{"compound": "2H-ScCuO2", "space_group": "P63/mmc", "system": "at T = 300 K", "method": "r2SCAN", "frequency below which heat is carried (50%) [cm-1]": 67, "frequency below which heat is carried (90%) [cm-1]": 235}
{"compound": "Mg2Si2As3P", "space_group": "C2", "system": "at 300 K", "method": "r2SCAN", "frequency below which heat is carried (50%) [cm-1]": 48, "frequency below which heat is carried (90%) [cm-1]": 118}
{"compound": "monoclinic InNa5S4", "space_group": "P21/m", "system": "at T = 300 K", "method": "r2SCAN", "frequency below which heat is carried (50%) [cm-1]": 37, "frequency below which heat is carried (90%) [cm-1]": 162}
{"compound": "CoCrO4", "space_group": "Cmcm", "system": "at 600 K", "method": "r2SCAN+U", "frequency below which heat is carried (50%) [cm-1]": 79, "frequency below which heat is carried (90%) [cm-1]": 200}
{"compound": "monoclinic Cr3RbS5", "space_group": "C2/m", "system": "at T = 600 K", "method": "r2SCAN", "frequency below which heat is carried (50%) [cm-1]": 89, "frequency below which heat is carried (90%) [cm-1]": 191}
{"compound": "SnGeTe3", "space_group": "P-31m", "system": "at 300 K", "method": "r2SCAN+rVV10", "frequency below which heat is carried (50%) [cm-1]": 30, "frequency below which heat is carried (90%) [cm-1]": 63}
{"compound": "GdGaGe2O7", "space_group": "P21/c", "system": "at 300 K", "method": "r2SCAN", "frequency below which heat is carried (50%) [cm-1]": 55, "frequency below which heat is carried (90%) [cm-1]": 133}
{"compound": "Ca3UO6", "space_group": "R-3", "system": "at 300 K", "method": "r2SCAN", "frequency below which heat is carried (50%) [cm-1]": 55, "frequency below which heat is carried (90%) [cm-1]": 172}